ZrPtSi [No. 62] by DFT (PBE) (remark: without LO-TO splitting) => highest optical phonon frequency at Γ 368 1/cm
ZrTiVN3 [P3m1] by MS2 => computed electronic band gap 0.0 eV
alpha-quartz SiO2 by MACE-MPA-0 (machine-learned potential) => structural energy difference relative to the P21 form 8.11 meV per atom
NbMoSe2S2 [No. 156] by SCAN => N(E) within ~0.2 eV of EF 0.451 states/eV per atom
VPdSi [No. 189] by DFT (PBE) (remark: not the ground state) => cell volume per atom 14 Å³/atom
CaCoO2 [No. 123] by BLYP+U => net magnetic moment μ 0.6 μ_B/atom
YScAl4N6 [No. 8], +1.5% isotropic strain within the (001) plane by DFT (r2SCAN) => harmonic mean of the directional hole effective masses 0.539 mₑ, strain-induced change in total energy 3.174 meV per atom, mean in-plane normal stress in the tension-positive convention 3.688 GPa
ScNbO4 [P21] by DFT (PBEsol) => formation energy from the elements -3.2 eV/atom
rhombohedral Sb [No. 166], +1% isotropic strain within the (0001) plane by CHGNet 0.3.0 (machine-learned potential) => strain-induced change in total energy -0.380 meV per atom, mean in-plane normal stress in the tension-positive convention 0.285 GPa
Pd2NCl [P-4m2] by DFT (LDA) => cell volume per atom 15 Å³/atom
W3C [No. 62] by DFT (LDA) => computed electronic band gap 0.0 eV
Ba2SrSn3O9 [No. 123] by DFT (PBEsol) => cell volume per atom 14 Å³/atom